DFT results

| formula | system | theory | nonlocal dispersion contribution to the adsorption energy [eV] |
|---|---|---|---|
| HBr adsorbed on the clean α-Al2O3(0001) surface | coverage 0.73 per nm², reacted: split into Br (on Al) and H (on O), 1 Br-H bond opened | r²SCAN+rVV10 | -0.13 |